First-principles data

amorphous SiO2 with 4.1 OH per nm², reaction O-H* + SiMe(NMe2)3 → O-SiMe(NMe2)2* + HNMe2 (SiMe(NMe2)3 = tris(dimethylamino)(methyl)silane), 1.45 nm² cell, gas at 10 Pa | transition-state theory on rev-vdW-DF2//r2SCAN+rVV10 (remark: this method missed its lab check on sticking probabilities; one patch of a glass that a learned potential made; the slab has a lower form) | log10 of the net turnover frequency in s⁻¹ at 150 °C, neglecting competing reactions: -1.4 | log10 of the net turnover frequency in s⁻¹ at 250 °C, neglecting competing reactions: -2.0 | log10 of the net turnover frequency in s⁻¹ at 350 °C, neglecting competing reactions: -2.3 | log10 of the net turnover frequency in s⁻¹ at 450 °C, neglecting competing reactions: -2.6
amorphous Si3N4 film surface with NH2 and NH site densities of 4.3 and 4.3 nm⁻², respectively, reaction N-H* + MoO2Cl2 → N-MoO2Cl* + HCl at a full inhibitor layer of pinacolborane (bound by HBpin + H* → BC6H12O2* + H2; 1.7 per nm²), 1.16 nm² slab cell, gas phase at 10 Pa | transition-state theory on r2SCAN+rVV10 (remark: not checked against measurements; an unconfirmed saddle; its edge-sharing tetrahedra may be unusually reactive; one patch of a glass that a learned potential made; the slab has a lower form; with estimated vibrations) | log10 of the net turnover frequency in s⁻¹ at 250 °C, neglecting competing reactions: -4.3 | log10 of the net turnover frequency in s⁻¹ at 400 °C, neglecting competing reactions: -3.6 | log10 of the net turnover frequency in s⁻¹ at 550 °C, neglecting competing reactions: -3.2
bare ruthenium(0001), reaction [C2H3O2]* + Ru(EtCp)(dmpd) → dmpd* + [C2H3O2]Ru(EtCp)* (Ru(EtCp)(dmpd) = (2,4-dimethylpentadienyl)(ethylcyclopentadienyl)ruthenium) at a full inhibitor layer of acetic acid (bound by AcOH → C2H3O2* + ½ H2; 7.6 per nm²), 1.57 nm² slab cell, gas phase at 10 Pa | transition-state theory on r2SCAN+rVV10 (remark: not checked against measurements; a surface atom is drawn up, over an unknown barrier; from a constrained structure, not a true saddle; the final products' energy is unknown; with estimated vibrations) | log10 of the net turnover frequency in s⁻¹ at 150 °C, neglecting competing reactions: -94.1 | log10 of the net turnover frequency in s⁻¹ at 250 °C, neglecting competing reactions: -76.4 | log10 of the net turnover frequency in s⁻¹ at 350 °C, neglecting competing reactions: -64.2
Cu native-oxide surrogate, Cu2O(100) with 5.6 bridging OH per square nanometer, reaction [C2H5O]* + MoCl5 → Cl* + [C2H5O]MoCl4 at a full inhibitor layer of ethanol (bound by EtOH + OH* → C2H5O* + H2O; 5.6 per nm²), 1.43 nm² slab cell, gas phase at 10 Pa | transition-state theory on rev-vdW-DF2//r2SCAN+rVV10 (remark: not checked against measurements; from a constrained structure, not a true saddle; other bonds change too; the adsorbed precursor is ionized, so this holds only at about one per cell; with estimated vibrations) | log10 of the net turnover frequency in s⁻¹ at 250 °C, neglecting competing reactions: -2.6 | log10 of the net turnover frequency in s⁻¹ at 400 °C, neglecting competing reactions: -2.0 | log10 of the net turnover frequency in s⁻¹ at 550 °C, neglecting competing reactions: -1.5
bare tungsten(110), reaction Hf(NMe2)4 → Hf(NMe2)3* + NMe2* (Hf(NMe2)4 = tetrakis(dimethylamido)hafnium) at a full inhibitor layer of 1-hexyne (bound by BuCCH → C6H9* + ½ H2; 5.4 per nm²), 1.48 nm² slab cell, gas phase at 10 Pa | transition-state theory on rev-vdW-DF2//r2SCAN+rVV10 (remark: not checked against measurements; from a constrained structure, not a true saddle; the final products' energy is unknown; with estimated vibrations) | log10 of the net turnover frequency in s⁻¹ at 150 °C, neglecting competing reactions: -76.6 | log10 of the net turnover frequency in s⁻¹ at 250 °C, neglecting competing reactions: -63.3 | log10 of the net turnover frequency in s⁻¹ at 350 °C, neglecting competing reactions: -54.2
amorphous Ta2O5 with 4.7 OH per nm², reaction O-H* + MoO2Cl2 → O-MoO2Cl* + HCl, 1.27 nm² cell, gas at 10 Pa | transition-state theory on rev-vdW-DF2//r2SCAN+rVV10 (remark: this method missed its lab check on sticking probabilities; a higher saddle may lie on the way; a lower path may exist; a proton moves first, over the path's highest saddle; includes a surface proton's move; one patch of a glass that a learned potential made; other bonds change too; the slab has a lower form; with estimated vibrations) | log10 of the net turnover frequency in s⁻¹ at 150 °C, neglecting competing reactions: 4.3 | log10 of the net turnover frequency in s⁻¹ at 250 °C, neglecting competing reactions: 4.2 | log10 of the net turnover frequency in s⁻¹ at 350 °C, neglecting competing reactions: 4.2 | log10 of the net turnover frequency in s⁻¹ at 450 °C, neglecting competing reactions: 4.1
a-Al2O3 slab with 7.2 surface OH per nm², reaction Mo(CO)6 → Mo(CO)5* + CO at a full inhibitor layer of hexanethiol (bound by HexSH + OH* → C6H13S* + H2O; 4.5 per nm²), less one molecule per cell,, 1.11 nm² slab cell, gas phase at 10 Pa | transition-state theory on r2SCAN+rVV10 (remark: not checked against measurements; from a constrained structure, not a true saddle; one patch of a glass that a learned potential made; the slab has a lower form; with estimated vibrations) | log10 of the net turnover frequency in s⁻¹ at 150 °C, neglecting competing reactions: -25.8 | log10 of the net turnover frequency in s⁻¹ at 250 °C, neglecting competing reactions: -20.9 | log10 of the net turnover frequency in s⁻¹ at 350 °C, neglecting competing reactions: -17.6
bare molybdenum(110), reaction Ta(NtBu)(NMe2)3 → Ta(NMe2)3* + NtBu* (Ta(NtBu)(NMe2)3 = (tert-butylimido)tris(dimethylamido)tantalum), 1.12 nm² slab cell, gas phase at 10 Pa | transition-state theory on rev-vdW-DF2//r2SCAN+rVV10 (remark: this method missed its lab check on sticking probabilities; crowded by its periodic images; with estimated vibrations) | log10 of the net turnover frequency in s⁻¹ at 150 °C, neglecting competing reactions: 4.0 | log10 of the net turnover frequency in s⁻¹ at 250 °C, neglecting competing reactions: 4.1 | log10 of the net turnover frequency in s⁻¹ at 350 °C, neglecting competing reactions: 4.0 | log10 of the net turnover frequency in s⁻¹ at 450 °C, neglecting competing reactions: 4.0